{"compound": "ZrVZn4", "space_group": "F-43m", "method": "r²SCAN", "average Bader volume of Zr [Å3]": 15.6, "average Bader volume of V [Å3]": 14.4, "average Bader volume of Zn [Å3]": 15.4}